First-principles data

Task: estimate the OFR2 result for a 2D sheet of diindium tritelluride [P1, #1] (number of layers: 1).
Answer: electron affinity 4.2 eV